Computed values

According to r²SCAN, O trapped at a vacancy of N in V2N (space group P-31m) (the lowest of the inequivalent N sites) (remark: not checked against measurements; includes the vacancy's move to another kind of site) has a log10 of the vacancies per host atom needed to trap half of the O (100 °C) of -28.4, a log10 of the vacancies per host atom needed to trap half of the O (400 °C) of -15.7 and a log10 of the vacancies per host atom needed to trap half of the O (800 °C) of -9.8. At the RPBE on rescaled r2SCAN geometries level, the bound O–vacancy pair, with the vacancy on the Si site, in CoSi₂ (cobalt disilicide) (space group Fm3̄m, cubic) (remark: not checked against measurements) shows a log10 of the vacancies per host atom needed to trap half of the O (100 °C) of -6.2, a log10 of the vacancies per host atom needed to trap half of the O (400 °C) of -3.3 and a log10 of the vacancies per host atom needed to trap half of the O (800 °C) of -1.9. At the PBEsol on rescaled r2SCAN geometries level, O trapped at a vacancy of C in Ta2C (space group P-3m1) (remark: not checked against measurements) shows a log10 of the vacancies per host atom needed to trap half of the O (100 °C) of -34.2, a log10 of the vacancies per host atom needed to trap half of the O (400 °C) of -19.2 and a log10 of the vacancies per host atom needed to trap half of the O (800 °C) of -12.3.